DFT results

formula & symmetry & functional & computed smallest direct gap [eV] \\
\hline
orthorhombic MgCdZn2O4 & Amm2 & PBE & 0.738 \\